First-principles data

formula  case  functional  remark  result
Si-terminated bare CoSi$_2$(111) surface (outermost trilayer Si-Co-Si)  O atom (in Cl2OW; bonded to W, and to Si and Co of the surface) of reacted WOCl4 (split into Cl2OW (on Co and Si), Cl (on Si) and Cl (on Co and Si)), areal coverage of 0.91 per square nanometer  r2SCAN ΔSCF on r2SCAN+rVV10 geometries  not checked against measurements; other products may be lower  O 1s binding energy shift relative to O bonded to W in gas-phase WOCl$_4$ (work function of the adsorbate-free surface added) -2.78 eV; O 1s BE shift, initial-state part (adsorbate-free surface WF added, reference: O bonded to W in gas-phase WOCl$_4$) -0.81 eV; electronic relaxation part of the work-function-corrected oxygen 1s XPS shift vs. O attached to W in WOCl$_4$ vapour (Φ of the adsorbate-free surface added) -1.97 eV
In-Ga-O in the amorphous phase (In:Ga at. ratio 1:2)  O atom (of those within 4 Å) whose 1s level changes most at an O vacancy holding one H (charge -1; with two electrons trapped on metals)  r2SCAN ΔSCF  not checked against measurements; a learned potential made the glass; without the cell's charged background, about 0.2 eV higher per unit of positive charge; some sites may ionize in a larger cell; some sites aren't minima in HSE06; some sites include a lasting rearrangement of the glass; most sites are probably less stable than at charge +1  mean O 1s binding-energy shift of the 8 sites coordinated by 1 In and 2 Ga, referenced to the mean for O in the defect-free film -0.08 eV
In-Ga-O in the amorphous phase (In:Ga at. ratio 2:1)  O atom (neighbours In at 2.04 Å (which has 5 O), In at 2.09 Å (6 O), In at 2.13 Å (5 O); 2.42 Å from the defect) at interstitial H (charge -1; as H on metal; nearest metals In at 1.8 Å, In at 2.0 Å, In at 3.0 Å, In at 3.4 Å and Ga at 3.5 Å)  r2SCAN ΔSCF  not checked against measurements; a learned potential made the glass; usually not the lowest form at this charge; includes a lasting rearrangement of the glass; without the cell's charged background, about 0.2 eV higher per unit of positive charge  O 1s chemical shift in binding energy, referenced to the average of all O sites in the defect-free film -0.47 eV
In$_2$O$_3$ with an amorphous structure  O atom (neighbours In at 2.11 Å (which has 6 O), In at 2.14 Å (5 O), In at 2.15 Å (6 O), In at 2.25 Å (6 O)), no defects, quench #6  HSE06 ΔSCF on r2SCAN geometries  not checked against measurements; a learned potential made the glass  O 1s chemical shift in binding energy, referenced to the average of all O sites in the defect-free film 0.44 eV
amorphous HfO$_2$ film on amorphous InGaZnO$_4$  O atom (bonded to 3 Hf at 2.02 to 2.15 Å; 0.5 Å from the defect's centre; 2.3 Å into the amorphous HfO2 from the interface) at an O vacancy (charge +2; 1.9 Å into the amorphous HfO2 from the interface) in a stack  PBEsol ΔSCF on HSE06 geometries  atoms' shifts narrowly missed their lab check; one small model of the interface; includes a wider rearrangement of the stack; atoms move off their sites; the defect has rebonded away from its first site  O 1s core-level shift with respect to the mean binding energy in the interior of a-HfO$_2$ without the defect 0.40 eV; O 1s binding energy shift due to initial-state effects, relative to the line averaged over the interior of the amorphous HfO$_2$ before the defect is introduced 0.40 eV; O 1s CLS, screening part (ref. mean line inside defect-free a-HfO$_2$) 0.00 eV
In-Ga-O in the amorphous phase (In:Ga at. ratio 1:1)  O atom (neighbours Ga at 1.90 Å (which has 3 O), In at 2.10 Å (6 O), In at 2.17 Å (6 O); 2.13 Å from the defect) at an O vacancy (charge 0; the missing O was bonded to 1 In and 2 Ga; nearest metals Ga at 1.5 Å, Ga at 1.7 Å, In at 2.3 Å, In at 3.5 Å and In at 3.6 Å)  HSE06 ΔSCF on r2SCAN geometries  not checked against measurements; a learned potential made the glass  O 1s chemical shift in binding energy, referenced to the average of all O sites in the defect-free film -0.79 eV
Ga-Zn-O in the amorphous phase (Ga:Zn at. ratio 1:2)  O atom (neighbours Ga at 1.86 Å (which has 5 O), Zn at 1.97 Å (4 O), Zn at 1.99 Å (4 O), Zn at 2.28 Å (3 O); 2.77 Å from the defect) at interstitial H (charge -1; as H on metal; nearest metals Zn at 1.6 Å, Ga at 2.9 Å, Zn at 3.0 Å, Zn at 3.2 Å and Ga at 3.4 Å)  r2SCAN ΔSCF  not checked against measurements; a learned potential made the glass; usually not the lowest form at this charge; without the cell's charged background, about 0.2 eV higher per unit of positive charge  O 1s chemical shift in binding energy, referenced to the average of all O sites in the defect-free film -0.21 eV
fluorinated wurtzite ZnO(10-10), with 11.9 F per nm²  O atom (bonded to C, and to Zn of the surface; accepting an H bond from O) of intact adsorbed hexafluoroacetylacetone (enol), coverage 0.75 per nm²  r2SCAN ΔSCF on r2SCAN+rVV10 geometries  not checked against measurements; the surface is metastable, as it has a lower form; at best metastable, as a reacted form is lower; a bond of the surface opens; less sure, as electrons probably drifted into a level that the hole pulls down  O 1s chemical shift relative to O bonded to C in gas-phase Hhfac 0.50 eV; core-hole screening contribution to the O 1s shift relative to O bonded to C in gaseous 1,1,1,5,5,5-hexafluoropentane-2,4-dione -1.08 eV